DFT results

r²SCAN run on InGaZnO₄ in a low-density amorphous state at 5.53 g/cm³, O atom (bonded to 2 In and 2 Zn; 3.55 Å from the defect) at interstitial H (charge +1; as a hydroxyl; nearest metals Zn at 2.5 Å, Ga at 2.7 Å, In at 2.8 Å, Zn at 2.9 Å and Zn at 3.0 Å) (remark: not checked against measurements; a learned potential made the glass; without the cell's charged background, about 0.2 eV higher per unit of positive charge; with the core hole its sign may differ) finished: initial-state O 1s binding energy relative to the average for oxygen in the defect-free film = 0.33 eV, initial-state oxygen 1s core-electron binding energy minus that of the same atom without the defect = 0.11 eV